Relaxed structures from a DFT study of the reaction O-H* + Sn(NMe2)4 → O-Sn(NMe2)3* + HNMe2 (first ligand exchange) on Si(100)-(2×1), with one OH and one H on each dimer, and every OH on the same side of the row

They can include metastable forms and reference structures, such as a clean host or a free molecule. Learned potentials proposed many of the starting structures, and made any amorphous part.

A slab (C8H48N4O4Si56Sn), relaxed in r2SCAN+rVV10 with the first 32 atoms held:
121
Lattice="10.8715 0 0 0 10.8715 0 0 0 30" pbc="T T F"
H 0.806 0.806 6.005
H 6.239 0.804 6
H 1.912 1.912 6.005
H 7.35 1.914 6
H 3.524 3.524 6.005
H 8.957 3.522 6
H 4.63 4.63 6.005
H 10.068 4.632 6
H 0.804 6.239 6
H 6.242 6.242 6.005
H 7.348 7.348 6.005
H 1.914 7.35 6
H 3.522 8.957 6
H 8.959 8.959 6.005
H 4.632 10.068 6
H 10.066 10.066 6.005
Si 0 0 6.928
Si 5.436 0 6.928
Si 2.718 2.718 6.928
Si 8.154 2.718 6.928
Si 0 5.436 6.928
Si 5.436 5.436 6.928
Si 2.718 8.154 6.928
Si 8.154 8.154 6.928
Si 4.077 1.359 8.287
Si 9.513 1.359 8.287
Si 1.359 4.077 8.287
Si 6.795 4.077 8.287
Si 4.077 6.795 8.287
Si 9.513 6.795 8.287
Si 1.359 9.513 8.287
Si 6.795 9.513 8.287
Si 8.136 0.025 9.643
Si 5.467 2.705 9.645
Si 10.843 2.738 9.644
Si 8.166 5.405 9.644
Si 2.698 5.461 9.641
Si 0.03 8.14 9.644
Si 5.411 8.174 9.642
Si 2.73 10.844 9.644
Si 1.336 1.344 10.924
Si 4.092 4.097 10.921
Si 6.779 6.78 10.922
Si 9.528 9.53 10.924
Si 6.813 1.371 11.08
Si 9.496 4.061 11.082
Si 1.367 6.8 11.077
Si 4.071 9.507 11.075
Si 2.743 2.693 12.184
Si 8.186 8.123 12.19
Si 10.852 0.016 12.3
Si 5.419 5.454 12.293
Si 10.868 5.427 12.441
Si 5.453 10.868 12.44
Si 8.164 2.705 12.526
Si 2.727 8.147 12.496
Si 1.442 3.987 13.622
Si 6.894 9.421 13.626
Si 4.03 1.425 13.682
Si 9.454 6.848 13.702
Si 1.294 9.571 13.738
Si 6.721 4.15 13.754
Si 4.134 6.749 13.821
Si 9.578 1.292 13.857
Si 2.257 0.498 14.903
Si 4.883 3.238 14.915
Si 3.149 4.914 14.941
Si 7.653 5.964 14.933
Si 10.372 8.629 14.933
Si 0.595 2.253 14.964
Si 5.978 7.713 14.959
Si 8.608 10.291 14.981
H 7.488 2.468 16.235
H 2.694 0.164 16.296
H 5.169 2.86 16.331
H 8.055 5.637 16.336
H 10.732 8.214 16.325
O 0.459 2.865 16.502
O 2.572 5.199 16.475
O 5.697 8.294 16.489
O 7.972 10.407 16.503
H 1.863 4.58 16.706
H 6.323 8.996 16.725
H 9.037 2.983 16.917
H 8.084 0.342 17.117
C 8.002 2.737 17.164
H 0.372 2.195 17.261
H 7.51 3.636 17.559
H 1.059 10.439 17.602
H 5.941 1.072 17.738
H 10.166 10.445 17.715
N 7.937 1.611 18.105
C 0.215 10.68 18.254
N 0.256 1.233 18.613
C 6.561 1.408 18.576
H 2.349 1.352 18.699
H 0.151 4.195 18.8
H 9.539 5.152 18.805
H 6.118 2.332 18.972
H 0.279 10.024 19.134
C 1.487 1.539 19.349
H 6.529 0.647 19.355
C 10.271 4.644 19.452
Sn 9.378 1.788 19.574
H 1.506 2.588 19.646
H 8.107 9.951 19.703
H 10.767 5.41 20.06
H 1.605 0.92 20.249
N 9.663 3.644 20.321
H 7.802 4.684 20.485
C 8.44 10.052 20.739
H 9.286 9.365 20.883
N 8.781 0.557 21.057
C 8.572 4.202 21.105
H 7.623 9.705 21.386
H 8.089 3.427 21.704
H 8.962 4.961 21.794
C 9.353 0.696 22.383
H 10.241 0.062 22.533
H 9.644 1.731 22.573
H 8.617 0.408 23.144

A slab (C8H48N4O4Si56Sn), relaxed in r2SCAN+rVV10 with the first 32 atoms held:
121
Lattice="10.8715 0 0 0 10.8715 0 0 0 30" pbc="T T F"
H 0.806 0.806 6.005
H 6.239 0.804 6
H 1.912 1.912 6.005
H 7.35 1.914 6
H 3.524 3.524 6.005
H 8.957 3.522 6
H 4.63 4.63 6.005
H 10.068 4.632 6
H 0.804 6.239 6
H 6.242 6.242 6.005
H 7.348 7.348 6.005
H 1.914 7.35 6
H 3.522 8.957 6
H 8.959 8.959 6.005
H 4.632 10.068 6
H 10.066 10.066 6.005
Si 0 0 6.928
Si 5.436 0 6.928
Si 2.718 2.718 6.928
Si 8.154 2.718 6.928
Si 0 5.436 6.928
Si 5.436 5.436 6.928
Si 2.718 8.154 6.928
Si 8.154 8.154 6.928
Si 4.077 1.359 8.287
Si 9.513 1.359 8.287
Si 1.359 4.077 8.287
Si 6.795 4.077 8.287
Si 4.077 6.795 8.287
Si 9.513 6.795 8.287
Si 1.359 9.513 8.287
Si 6.795 9.513 8.287
Si 8.134 0.024 9.642
Si 5.458 2.696 9.644
Si 10.846 2.74 9.646
Si 8.179 5.409 9.642
Si 2.696 5.458 9.642
Si 0.022 8.131 9.642
Si 5.412 8.176 9.642
Si 2.733 10.858 9.646
Si 1.346 1.36 10.936
Si 4.073 4.076 10.921
Si 6.797 6.79 10.913
Si 9.516 9.514 10.92
Si 6.805 1.365 11.078
Si 9.509 4.071 11.087
Si 1.355 6.789 11.076
Si 4.076 9.52 11.071
Si 2.713 2.723 12.246
Si 5.457 5.417 12.234
Si 8.162 8.143 12.227
Si 10.869 10.858 12.262
Si 5.449 0.002 12.462
Si 8.165 2.705 12.501
Si 0.001 5.426 12.479
Si 2.716 8.155 12.458
Si 4.017 1.427 13.703
Si 1.419 4.003 13.75
Si 6.729 4.136 13.749
Si 4.156 6.729 13.681
Si 9.447 6.862 13.716
Si 6.881 9.444 13.701
Si 1.297 9.562 13.735
Si 9.586 1.268 13.766
Si 2.251 0.484 14.92
Si 4.892 3.237 14.925
Si 3.213 4.972 14.924
Si 7.643 5.96 14.927
Si 5.927 7.665 14.915
Si 10.366 8.643 14.943
Si 0.532 2.178 14.97
Si 8.633 10.348 15
H 2.656 0.14 16.318
H 5.173 2.876 16.347
H 8.003 5.639 16.343
H 10.737 8.217 16.328
O 0.071 2.481 16.516
O 2.799 5.463 16.468
O 5.415 8.064 16.455
O 8.063 10.634 16.515
H 7.175 2.445 16.814
H 8.762 3.223 16.765
H 3.33 6.198 16.794
H 5.963 8.725 16.894
H 8.44 0.479 17.112
H 0.535 3.105 17.182
H 10.73 10.743 17.329
C 7.988 2.843 17.43
H 9.867 4.991 17.881
H 0.604 5.723 17.865
H 1.252 9.85 17.933
H 7.574 3.675 18.018
C 0.315 10.336 18.233
N 8.524 1.762 18.257
C 10.795 5.093 18.447
H 6.634 0.929 18.603
N 0.548 3.785 18.644
H 10.518 9.552 18.624
H 2.489 4.543 18.8
N 0.58 0.516 19.189
C 7.498 1.273 19.182
Sn 10.293 2.151 19.271
H 2.284 2.904 19.434
C 1.817 3.889 19.363
H 10.57 5.616 19.387
H 7.877 0.424 19.755
H 7.148 2.042 19.886
H 2.346 10.621 20.023
C 1.344 0.075 20.336
H 1.699 4.295 20.378
H 0.875 10.095 20.856
H 1.459 0.883 21.06
H 10.125 4.526 21.189
N 10.02 2.434 21.275
H 9.736 0.388 21.65
C 9.679 3.739 21.798
H 8.592 3.921 21.846
C 9.484 1.359 22.082
H 8.389 1.405 22.194
H 10.07 3.852 22.819
H 9.916 1.391 23.093

A slab (C8H48N4O4Si56Sn), relaxed in r2SCAN+rVV10 with the first 32 atoms held:
121
Lattice="10.8715 0 0 0 10.8715 0 0 0 30" pbc="T T F"
H 0.806 0.806 6.005
H 6.239 0.804 6
H 1.912 1.912 6.005
H 7.35 1.914 6
H 3.524 3.524 6.005
H 8.957 3.522 6
H 4.63 4.63 6.005
H 10.068 4.632 6
H 0.804 6.239 6
H 6.242 6.242 6.005
H 7.348 7.348 6.005
H 1.914 7.35 6
H 3.522 8.957 6
H 8.959 8.959 6.005
H 4.632 10.068 6
H 10.066 10.066 6.005
Si 0 0 6.928
Si 5.436 0 6.928
Si 2.718 2.718 6.928
Si 8.154 2.718 6.928
Si 0 5.436 6.928
Si 5.436 5.436 6.928
Si 2.718 8.154 6.928
Si 8.154 8.154 6.928
Si 4.077 1.359 8.287
Si 9.513 1.359 8.287
Si 1.359 4.077 8.287
Si 6.795 4.077 8.287
Si 4.077 6.795 8.287
Si 9.513 6.795 8.287
Si 1.359 9.513 8.287
Si 6.795 9.513 8.287
Si 8.13 0.021 9.643
Si 5.462 2.695 9.644
Si 10.85 2.741 9.644
Si 8.175 5.411 9.64
Si 2.695 5.458 9.642
Si 0.02 8.138 9.647
Si 5.412 8.178 9.643
Si 2.736 10.85 9.644
Si 1.354 1.357 10.926
Si 4.079 4.078 10.917
Si 6.794 6.792 10.913
Si 9.506 9.516 10.931
Si 6.797 1.354 11.083
Si 9.512 4.077 11.078
Si 1.363 6.799 11.077
Si 4.074 9.515 11.078
Si 2.743 2.698 12.234
Si 5.437 5.438 12.237
Si 8.158 8.132 12.239
Si 10.861 0.008 12.256
Si 8.164 2.709 12.478
Si 0.005 5.439 12.468
Si 2.724 8.153 12.48
Si 5.443 10.858 12.48
Si 4.023 1.415 13.74
Si 1.443 4.002 13.687
Si 6.73 4.143 13.702
Si 4.163 6.733 13.737
Si 9.455 6.86 13.734
Si 6.86 9.41 13.715
Si 1.284 9.58 13.718
Si 9.574 1.291 13.766
Si 2.205 0.5 14.926
Si 0.522 2.235 14.939
Si 4.942 3.233 14.925
Si 3.215 4.93 14.926
Si 7.658 5.92 14.925
Si 10.361 8.673 14.94
Si 5.945 7.639 15.003
Si 8.602 10.365 14.963
H 2.524 0.116 16.333
H 5.327 2.906 16.335
H 8.032 5.483 16.307
H 10.773 8.291 16.329
O 7.96 10.699 16.429
O 0.142 2.717 16.497
O 2.682 5.302 16.468
O 5.444 7.962 16.54
H 0.683 3.449 16.813
H 3.196 5.981 16.916
H 8.463 0.21 17.231
H 6.083 8.322 17.221
H 4.687 0.977 17.373
H 8.881 8.644 17.744
H 4.759 10.119 17.729
H 8.168 7.036 17.876
H 9.19 2.632 18.077
C 4.548 0.226 18.163
H 7.464 2.297 18.259
C 8.317 7.985 18.403
H 3.488 0.244 18.451
H 10.808 0.935 18.52
N 8.743 0.693 18.73
C 8.447 2.131 18.704
N 7.016 8.582 18.713
H 6.06 6.753 19.088
C 10.104 0.439 19.197
H 5.268 2.605 19.221
H 10.319 10.24 19.184
N 5.373 0.477 19.329
H 8.92 7.769 19.3
Sn 7.164 10.476 19.541
C 6.245 7.705 19.599
H 8.465 2.588 19.704
H 5.276 8.157 19.826
C 5.123 1.773 19.928
H 10.286 0.821 20.211
H 4.084 1.827 20.282
H 6.759 7.486 20.546
H 5.777 1.938 20.787
H 9.454 9.913 21.48
N 7.408 10.404 21.564
H 5.347 10.599 21.919
C 8.587 9.775 22.127
H 8.458 8.693 22.293
C 6.239 10.19 22.396
H 6.054 9.123 22.604
H 8.829 10.222 23.1
H 6.368 10.692 23.364

A slab (C8H48N4O4Si56Sn), relaxed in r2SCAN+rVV10 with the first 32 atoms held:
121
Lattice="10.8715 0 0 0 10.8715 0 0 0 30" pbc="T T F"
H 0.806 0.806 6.006
H 6.239 0.804 6
H 1.912 1.912 6.006
H 7.35 1.914 6
H 3.524 3.524 6.006
H 8.957 3.522 6
H 4.63 4.63 6.006
H 10.068 4.632 6
H 0.804 6.239 6
H 6.242 6.242 6.006
H 7.348 7.348 6.006
H 1.914 7.35 6
H 3.522 8.957 6
H 8.959 8.959 6.006
H 4.632 10.068 6
H 10.066 10.066 6.006
Si 0 0 6.928
Si 5.436 0 6.928
Si 2.718 2.718 6.928
Si 8.154 2.718 6.928
Si 0 5.436 6.928
Si 5.436 5.436 6.928
Si 2.718 8.154 6.928
Si 8.154 8.154 6.928
Si 4.077 1.359 8.287
Si 9.513 1.359 8.287
Si 1.359 4.077 8.287
Si 6.795 4.077 8.287
Si 4.077 6.795 8.287
Si 9.513 6.795 8.287
Si 1.359 9.513 8.287
Si 6.795 9.513 8.287
Si 8.132 0.022 9.64
Si 5.458 2.697 9.643
Si 10.849 2.739 9.641
Si 8.167 5.423 9.648
Si 2.699 5.461 9.642
Si 0.024 8.133 9.645
Si 5.41 8.175 9.647
Si 2.744 10.843 9.643
Si 1.361 1.353 10.913
Si 4.082 4.084 10.92
Si 6.781 6.798 10.94
Si 9.511 9.514 10.92
Si 6.791 1.351 11.073
Si 9.514 4.084 11.069
Si 1.373 6.804 11.078
Si 4.072 9.502 11.089
Si 2.731 2.707 12.22
Si 8.15 8.163 12.246
Si 0.018 10.856 12.237
Si 5.427 5.432 12.271
Si 8.156 2.715 12.453
Si 0.017 5.439 12.457
Si 2.731 8.137 12.51
Si 5.439 10.856 12.476
Si 9.587 1.294 13.689
Si 4.012 1.42 13.707
Si 1.45 4.009 13.692
Si 6.733 4.119 13.722
Si 9.46 6.865 13.697
Si 1.289 9.573 13.749
Si 4.15 6.71 13.796
Si 6.858 9.443 13.754
Si 2.202 0.532 14.917
Si 0.492 2.237 14.907
Si 4.942 3.193 14.935
Si 7.692 5.909 14.899
Si 10.325 8.675 14.927
Si 8.649 10.408 14.939
Si 3.209 4.887 15.001
Si 5.993 7.618 14.985
H 2.555 0.231 16.337
H 5.31 2.774 16.323
H 8.092 5.56 16.299
H 10.603 8.309 16.348
H 1.852 7.743 16.436
O 8.252 0.009 16.487
O 0.001 2.647 16.45
O 2.664 5.109 16.539
H 3.437 8.525 16.544
O 5.711 7.97 16.57
H 8.783 0.737 16.827
H 0.579 3.283 16.887
H 2.962 5.88 17.116
C 2.568 8.211 17.12
H 6.05 7.282 17.251
H 4.394 10.26 17.473
H 2.081 9.096 17.552
H 6.56 4.604 17.758
H 6.101 10.588 17.778
H 4.84 4.938 17.977
N 2.962 7.23 18.133
C 5.105 10.564 18.237
H 1.042 6.407 18.313
C 5.824 5.052 18.435
H 4.844 0.714 18.546
N 6.139 6.463 18.637
H 8.214 6.166 18.72
C 1.802 6.865 18.955
C 7.424 6.655 19.302
Sn 4.614 7.725 19.282
H 5.841 4.469 19.367
H 7.661 7.72 19.36
N 5.036 9.69 19.399
H 1.344 7.731 19.452
H 2.086 6.137 19.718
H 7.004 10.168 20.072
H 7.446 6.237 20.318
C 5.967 10.101 20.437
H 5.689 0.225 20.808
H 5.153 5.377 21.191
N 4.289 7.287 21.238
H 5.939 9.408 21.28
H 3.272 9.092 21.564
H 3.448 5.371 21.684
C 4.395 5.936 21.74
H 2.322 7.65 21.985
C 3.335 8.085 21.981
H 4.696 5.948 22.797
H 3.651 8.176 23.029

A slab (C6H41N3O4Si56Sn), relaxed in r2SCAN+rVV10 with the first 32 atoms held:
111
Lattice="10.8715 0 0 0 10.8715 0 0 0 30" pbc="T T F"
H 0.806 0.806 6.005
H 6.239 0.804 6
H 1.912 1.912 6.005
H 7.35 1.914 6
H 3.524 3.524 6.005
H 8.957 3.522 6
H 4.63 4.63 6.005
H 10.068 4.632 6
H 0.804 6.239 6
H 6.242 6.242 6.005
H 7.348 7.348 6.005
H 1.914 7.35 6
H 3.522 8.957 6
H 8.959 8.959 6.005
H 4.632 10.068 6
H 10.066 10.066 6.005
Si 0 0 6.928
Si 5.436 0 6.928
Si 2.718 2.718 6.928
Si 8.154 2.718 6.928
Si 0 5.436 6.928
Si 5.436 5.436 6.928
Si 2.718 8.154 6.928
Si 8.154 8.154 6.928
Si 4.077 1.359 8.287
Si 9.513 1.359 8.287
Si 1.359 4.077 8.287
Si 6.795 4.077 8.287
Si 4.077 6.795 8.287
Si 9.513 6.795 8.287
Si 1.359 9.513 8.287
Si 6.795 9.513 8.287
Si 8.131 0.025 9.644
Si 5.456 2.704 9.648
Si 10.848 2.742 9.641
Si 8.17 5.413 9.639
Si 2.698 5.458 9.648
Si 0.026 8.133 9.647
Si 5.411 8.175 9.643
Si 2.742 10.843 9.636
Si 1.366 1.357 10.906
Si 4.08 4.086 10.939
Si 6.78 6.781 10.92
Si 9.515 9.517 10.921
Si 6.795 1.365 11.079
Si 9.508 4.082 11.073
Si 1.366 6.796 11.087
Si 4.07 9.507 11.078
Si 0.019 0.004 12.233
Si 2.731 2.695 12.233
Si 8.161 8.127 12.213
Si 5.43 5.444 12.283
Si 8.158 2.727 12.477
Si 0.004 5.428 12.471
Si 2.731 8.143 12.499
Si 5.433 10.867 12.461
Si 9.608 1.31 13.709
Si 4.016 1.416 13.731
Si 1.434 3.986 13.699
Si 9.446 6.858 13.716
Si 6.86 9.417 13.667
Si 1.296 9.583 13.724
Si 6.733 4.147 13.751
Si 4.15 6.735 13.802
Si 2.216 0.5 14.943
Si 4.925 3.22 14.944
Si 7.657 5.957 14.949
Si 10.35 8.674 14.907
Si 8.629 10.385 14.858
Si 0.518 2.227 14.979
Si 3.189 4.915 14.968
Si 5.958 7.685 15.004
H 2.588 0.128 16.346
H 10.71 8.301 16.308
O 8.053 10.869 16.307
H 5.28 2.844 16.35
H 8.048 5.604 16.351
O 0.206 2.767 16.518
O 2.676 5.282 16.507
O 5.519 8.109 16.54
H 1.963 4.712 16.819
H 7.865 2.548 16.906
H 10.478 2.254 17.108
H 6.102 8.659 17.091
H 5.649 0.316 17.158
H 8.806 3.781 17.749
C 8.245 2.851 17.884
H 0.894 9.234 18.13
H 4.543 10.204 18.118
C 5.435 10.838 18.17
Sn 8.409 10.781 18.224
H 10.083 7.484 18.307
N 9.144 1.821 18.419
H 7.392 3.063 18.544
H 0.499 0.013 18.615
N 6.557 10.048 18.683
H 5.198 0.834 18.803
H 8.466 7.875 18.901
N 9.8 9.503 18.859
C 0.34 9.833 18.866
C 9.528 8.091 19.037
H 10.3 3.102 19.606
C 9.671 2.213 19.724
H 0.786 9.646 19.853
H 9.819 7.754 20.042
H 5.454 8.871 20.014
C 6.297 9.572 20.035
H 10.287 1.418 20.147
H 8.88 2.461 20.447
H 7.164 9.044 20.435
H 6.036 10.383 20.731

A slab (C6H41N3O4Si56Sn), relaxed in r2SCAN+rVV10 with the first 32 atoms held:
111
Lattice="10.8715 0 0 0 10.8715 0 0 0 30" pbc="T T F"
H 0.806 0.806 6.005
H 6.239 0.804 6
H 1.912 1.912 6.005
H 7.35 1.914 6
H 3.524 3.524 6.005
H 8.957 3.522 6
H 4.63 4.63 6.005
H 10.068 4.632 6
H 0.804 6.239 6
H 6.242 6.242 6.005
H 7.348 7.348 6.005
H 1.914 7.35 6
H 3.522 8.957 6
H 8.959 8.959 6.005
H 4.632 10.068 6
H 10.066 10.066 6.005
Si 0 0 6.928
Si 5.436 0 6.928
Si 2.718 2.718 6.928
Si 8.154 2.718 6.928
Si 0 5.436 6.928
Si 5.436 5.436 6.928
Si 2.718 8.154 6.928
Si 8.154 8.154 6.928
Si 4.077 1.359 8.287
Si 9.513 1.359 8.287
Si 1.359 4.077 8.287
Si 6.795 4.077 8.287
Si 4.077 6.795 8.287
Si 9.513 6.795 8.287
Si 1.359 9.513 8.287
Si 6.795 9.513 8.287
Si 8.13 0.02 9.645
Si 5.46 2.688 9.641
Si 10.85 2.742 9.643
Si 8.177 5.418 9.642
Si 2.694 5.458 9.642
Si 0.013 8.137 9.647
Si 5.415 8.177 9.644
Si 2.743 10.851 9.642
Si 1.363 1.363 10.919
Si 4.077 4.07 10.909
Si 6.802 6.801 10.923
Si 9.499 9.511 10.937
Si 6.791 1.348 11.084
Si 9.513 4.08 11.077
Si 1.356 6.799 11.074
Si 4.081 9.518 11.08
Si 2.732 2.711 12.243
Si 5.452 5.415 12.214
Si 0.01 10.869 12.233
Si 8.145 8.15 12.276
Si 8.158 2.711 12.464
Si 0.004 5.44 12.475
Si 2.722 8.153 12.466
Si 5.444 10.855 12.499
Si 9.587 1.289 13.709
Si 4.012 1.421 13.738
Si 1.436 4.011 13.715
Si 6.731 4.133 13.71
Si 4.162 6.71 13.677
Si 9.448 6.854 13.745
Si 1.294 9.58 13.719
Si 6.85 9.424 13.789
Si 2.192 0.516 14.928
Si 0.49 2.233 14.935
Si 4.935 3.228 14.932
Si 3.229 4.947 14.926
Si 7.65 5.914 14.936
Si 10.37 8.666 14.935
Si 5.903 7.596 14.989
Si 8.665 10.392 14.962
H 2.51 0.159 16.343
H 5.309 2.882 16.34
H 8.008 5.492 16.326
H 10.767 8.32 16.336
O 8.301 0.069 16.461
O 0.028 2.671 16.474
O 2.774 5.402 16.466
O 5.316 7.821 16.512
H 5.555 0.24 16.77
H 3.337 6.089 16.844
H 0.582 3.341 16.886
H 5.74 8.501 17.129
H 4.195 10.265 17.515
H 8.618 2.374 17.72
C 5.171 10.718 17.713
H 9.436 7.086 17.794
H 7.737 7.36 18.203
N 6.079 9.696 18.242
Sn 8.043 10.338 18.307
H 5.02 0.687 18.406
C 8.757 7.428 18.587
H 0.287 8.673 18.687
C 8.379 2.407 18.782
H 7.365 2.818 18.909
N 9.06 8.774 19.035
H 9.081 3.106 19.255
H 4.621 8.625 19.305
N 8.537 1.091 19.383
H 8.847 6.723 19.425
C 10.435 8.939 19.471
C 5.569 9.141 19.496
H 10.62 9.971 19.772
H 6.274 8.415 19.906
H 10.63 8.29 20.335
H 5.382 9.912 20.256
C 8.244 1.075 20.804
H 7.225 1.42 21.043
H 8.367 0.068 21.212
H 8.942 1.735 21.334

A slab (C6H41N3O4Si56Sn), relaxed in r2SCAN+rVV10 with the first 32 atoms held:
111
Lattice="10.8715 0 0 0 10.8715 0 0 0 30" pbc="T T F"
H 0.806 0.806 6.005
H 6.239 0.804 6
H 1.912 1.912 6.005
H 7.35 1.914 6
H 3.524 3.524 6.005
H 8.957 3.522 6
H 4.63 4.63 6.005
H 10.068 4.632 6
H 0.804 6.239 6
H 6.242 6.242 6.005
H 7.348 7.348 6.005
H 1.914 7.35 6
H 3.522 8.957 6
H 8.959 8.959 6.005
H 4.632 10.068 6
H 10.066 10.066 6.005
Si 0 0 6.928
Si 5.436 0 6.928
Si 2.718 2.718 6.928
Si 8.154 2.718 6.928
Si 0 5.436 6.928
Si 5.436 5.436 6.928
Si 2.718 8.154 6.928
Si 8.154 8.154 6.928
Si 4.077 1.359 8.287
Si 9.513 1.359 8.287
Si 1.359 4.077 8.287
Si 6.795 4.077 8.287
Si 4.077 6.795 8.287
Si 9.513 6.795 8.287
Si 1.359 9.513 8.287
Si 6.795 9.513 8.287
Si 8.13 0.02 9.645
Si 5.46 2.688 9.641
Si 10.85 2.742 9.643
Si 8.177 5.418 9.642
Si 2.693 5.458 9.642
Si 0.013 8.136 9.647
Si 5.415 8.177 9.645
Si 2.743 10.851 9.642
Si 1.363 1.362 10.918
Si 4.077 4.07 10.91
Si 6.802 6.801 10.923
Si 9.499 9.511 10.937
Si 6.791 1.349 11.084
Si 9.513 4.081 11.076
Si 1.356 6.799 11.074
Si 4.08 9.517 11.08
Si 2.732 2.711 12.242
Si 5.452 5.416 12.215
Si 0.01 10.869 12.233
Si 8.145 8.15 12.276
Si 8.158 2.711 12.464
Si 0.003 5.44 12.475
Si 2.722 8.153 12.467
Si 5.443 10.855 12.498
Si 9.587 1.29 13.708
Si 4.012 1.421 13.737
Si 1.436 4.011 13.714
Si 6.731 4.134 13.71
Si 4.162 6.71 13.678
Si 9.448 6.855 13.745
Si 1.293 9.58 13.72
Si 6.849 9.424 13.787
Si 2.192 0.516 14.928
Si 0.49 2.233 14.935
Si 4.935 3.228 14.931
Si 3.228 4.946 14.925
Si 7.65 5.915 14.937
Si 10.369 8.667 14.936
Si 5.903 7.597 14.99
Si 8.664 10.393 14.96
H 2.513 0.159 16.343
H 5.308 2.882 16.34
H 8.006 5.495 16.328
H 10.764 8.321 16.339
O 8.298 0.074 16.456
O 0.027 2.671 16.474
O 2.772 5.398 16.465
O 5.318 7.824 16.513
H 5.554 0.243 16.776
H 3.333 6.084 16.845
H 0.577 3.347 16.883
H 5.745 8.502 17.131
H 4.198 10.261 17.521
H 8.583 2.375 17.693
C 5.172 10.718 17.72
H 9.449 7.078 17.822
H 7.749 7.365 18.216
N 6.085 9.698 18.246
Sn 8.047 10.346 18.304
H 5.018 0.685 18.414
C 8.767 7.436 18.606
H 0.3 8.659 18.71
C 8.358 2.418 18.758
H 7.343 2.825 18.893
N 9.073 8.788 19.031
H 9.063 3.127 19.213
H 4.638 8.619 19.316
N 8.529 1.11 19.37
H 8.849 6.745 19.456
C 10.443 8.955 19.479
C 5.582 9.143 19.504
H 10.633 9.995 19.749
H 6.294 8.426 19.914
H 5.389 9.916 20.261
H 10.625 8.334 20.365
C 8.243 1.102 20.792
H 7.221 1.435 21.033
H 8.383 0.1 21.207
H 8.936 1.775 21.313

A slab (C6H41N3O4Si56Sn), relaxed in r2SCAN+rVV10 with the first 32 atoms held:
111
Lattice="10.8715 0 0 0 10.8715 0 0 0 30" pbc="T T F"
H 0.806 0.806 6.006
H 6.239 0.804 6
H 1.912 1.912 6.006
H 7.35 1.914 6
H 3.524 3.524 6.006
H 8.957 3.522 6
H 4.63 4.63 6.006
H 10.068 4.632 6
H 0.804 6.239 6
H 6.242 6.242 6.006
H 7.348 7.348 6.006
H 1.914 7.35 6
H 3.522 8.957 6
H 8.959 8.959 6.006
H 4.632 10.068 6
H 10.066 10.066 6.006
Si 0 0 6.928
Si 5.436 0 6.928
Si 2.718 2.718 6.928
Si 8.154 2.718 6.928
Si 0 5.436 6.928
Si 5.436 5.436 6.928
Si 2.718 8.154 6.928
Si 8.154 8.154 6.928
Si 4.077 1.359 8.287
Si 9.513 1.359 8.287
Si 1.359 4.077 8.287
Si 6.795 4.077 8.287
Si 4.077 6.795 8.287
Si 9.513 6.795 8.287
Si 1.359 9.513 8.287
Si 6.795 9.513 8.287
Si 8.13 0.02 9.646
Si 5.46 2.689 9.641
Si 10.85 2.742 9.643
Si 8.177 5.418 9.642
Si 2.694 5.459 9.642
Si 0.014 8.137 9.647
Si 5.415 8.178 9.645
Si 2.743 10.851 9.642
Si 1.363 1.363 10.918
Si 4.077 4.071 10.91
Si 6.801 6.802 10.923
Si 9.5 9.511 10.937
Si 6.791 1.349 11.084
Si 9.514 4.081 11.076
Si 1.357 6.8 11.074
Si 4.081 9.518 11.08
Si 2.733 2.711 12.241
Si 5.451 5.417 12.216
Si 0.01 10.87 12.233
Si 8.145 8.15 12.274
Si 8.158 2.711 12.464
Si 0.004 5.44 12.473
Si 2.723 8.154 12.467
Si 5.444 10.856 12.498
Si 9.588 1.291 13.709
Si 4.012 1.422 13.737
Si 1.437 4.011 13.711
Si 6.731 4.134 13.71
Si 4.162 6.711 13.68
Si 9.449 6.855 13.742
Si 1.294 9.581 13.719
Si 6.85 9.425 13.786
Si 2.192 0.517 14.928
Si 0.491 2.235 14.934
Si 4.936 3.228 14.931
Si 3.227 4.946 14.925
Si 7.652 5.915 14.935
Si 10.37 8.666 14.934
Si 5.906 7.597 14.99
Si 8.665 10.393 14.959
H 2.515 0.16 16.343
H 5.309 2.88 16.339
H 8.011 5.493 16.325
H 10.766 8.318 16.335
O 8.296 0.071 16.456
O 0.029 2.68 16.471
O 2.762 5.394 16.464
O 5.323 7.825 16.514
H 5.566 0.24 16.781
H 0.578 3.358 16.878
H 3.327 6.072 16.854
H 5.753 8.499 17.132
H 4.21 10.255 17.521
H 8.564 2.376 17.698
C 5.183 10.714 17.723
H 9.444 7.069 17.808
H 7.752 7.353 18.241
N 6.096 9.696 18.252
Sn 8.059 10.339 18.305
H 5.026 0.68 18.417
C 8.779 7.427 18.607
H 0.312 8.648 18.66
C 8.385 2.411 18.772
H 7.379 2.82 18.956
N 9.092 8.781 19.022
H 9.112 3.112 19.203
H 4.647 8.62 19.323
N 8.575 1.096 19.365
C 10.471 8.949 19.441
H 8.883 6.738 19.456
C 5.592 9.143 19.509
H 10.668 9.991 19.7
H 6.303 8.425 19.921
H 10.671 8.333 20.328
H 5.401 9.918 20.266
C 8.354 1.078 20.798
H 7.348 1.42 21.087
H 8.501 0.071 21.199
H 9.076 1.74 21.293
